crystal; symmetry; case; method; remark; calculated bandgap energy [eV]; expt.
Sr-Ag-In compound Sr3AgIn; -; (001)-cut slab, ~11 Å thick ({110} of the parent tetragonal lattice), outermost In replaced by Tl; HISS; -; 0.00; -
tetragonal GeSi4; I4_1/amd, no. 141; (001)-oriented surface, 13.7 Å slab, dangling bonds saturated with H; HSE06 hybrid DFT; -; 1.52; Si0.8Ge0.2 (alloy, amorphous): optical gap = 1.62 eV (film, hydrogenated (a-Si1-xGex:H), glow discharge)
M-fergusonite terbium orthoniobate; -; -; HSE06 hybrid DFT; -; 3.84; -
monoclinic Y2Fe2CSn2; C2/m, no. 12; (010)-oriented surface, 6.1 Å thin film; HSE06 hybrid DFT; -; 0.00; -
Tl2Ga2S3Te; Pm; -; B1WC; -; 0.83; -
cubic Hf-Rh-Cu-Zn compound HfRhCuZn; F-43m, no. 216; (110)-oriented surface, 6.6 Å thin film; SOGGA; -; 0.00; -
monoclinic Pt2GeSi2; P2_1/m, no. 11; -; r2SCAN+SOC; -; 0.00; -
TaMn; Pm-3m; (110) surface, 8.6 Å film; optPBE-vdW; -; 0.00; -
tetragonal In4GeS3; I4/mmm, no. 139; (100)-oriented surface, 13.9 Å thin film; HISS; -; 0.00; -
rhombohedral Sc-Au-In compound Sc4Au3In; R-3m, no. 166; (11-20)-oriented surface, 7.2 Å thin film; DFT (PBEsol); -; 0.00; -
Cs2PdS2; Immm; -; HSE12s; -; 2.38; -
Co3CuAl; P2/m; -; vdW-DF; -; 0.00; -
monoclinic hafnium vanadium oxide (HfVO4); P2_1/c, no. 14; -; HSE06 hybrid DFT; -; 2.60; -
orthorhombic rubidium sodium cadmium selenide (RbNaCdSe2); Cccm, no. 66; -; RS-DDH; -; 2.72; -
Ca-Ni-Ga compound CaNi2Ga2; -; (100)-cut slab, ca. 8 Å thick, outermost calcium exchanged for europium; HISS; -; 0.00; -
orthorhombic SnSiGe2; Imm2, no. 44; (110)-oriented surface, 7.8 Å slab, dangling bonds saturated with H; DFT-LDA; -; 1.47; -
InGaPSb; Pmm2; (100) surface, 14.7 Å film; HSE06 hybrid DFT; -; 0.81; -
Rb2SrSn2Se4; C2/m; (010) surface, 8.4 Å film; HSE06 hybrid DFT; -; 1.87; -
LiVSi2O6; C2/c; -; PBEsol+DMFT; -; 1.45; -
tetragonal BeNaAgSiSe4; I-4, no. 82; -; HSE06 hybrid DFT; -; 2.68; -
cubic manganese iridium silicide (Mn2IrSi); F-43m, no. 216; (110)-oriented surface, 4.1 Å thin film; HSE06 hybrid DFT; -; 0.00; -
YNi2Ga; -; (11-20) film, about 12 Å thick (on the ordered crystal's own axes), with Al for the outermost Ga; MVS; -; 0.00; -
tetragonal gallium tin bismuth arsenide (Ga2Sn4BiAs); I-4, no. 82; -; DFT-LDA; -; 0.00; -
trigonal hafnium tin sulfide (Hf2SnS6); P-31m, no. 162; 2D slab, 2 ML; HSE06+D3; -; 1.64; -
silver nickel oxide; -; (100)-cut slab, thickness ≈ 10 Å, indices referred to the ordered cell, S substituted for the outermost O; r2SCAN meta-GGA; doubtful: the gap is so narrow that the bands may be crossed or inverted; 0.13; -
tetragonal Ti-Mo-Co compound Ti3Mo2Co; P4/mmm, no. 123; -; r2SCAN meta-GGA; -; 0.00; -
trigonal Ba-La-Co compound BaLa2Co; P-3m1, no. 164; -; mBEEF; -; 0.00; -
monoclinic titanium tantalum carbide (Ti4Ta2C5); C2/m, no. 12; (110)-oriented surface, 13.3 Å thin film; r2SCAN meta-GGA; -; 0.00; -
tetragonal Zr4NS; I4_1md, no. 109; (100)-oriented surface, 7.9 Å thin film; DFT (PBEsol); -; 0.00; -
hexagonal Co-Pd compound Co2Pd; P-62m, no. 189; (10-10)-oriented surface, 7.8 Å thin film; HSEsol; -; 0.00; -
BaCuSn2; Cmcm; (001) surface, 4.6 Å film; MS-PBEl; -; 0.00; -
tetragonal rubidium magnesium silver telluride (RbMgAgTe2); I-4m2, no. 119; (100)-oriented surface, 13.4 Å thin film; DFT (PBEsol); doubtful: the cells may differ in a second way, such as a distortion that only some of them made, so their differences needn't come from the stated change; 1.46; -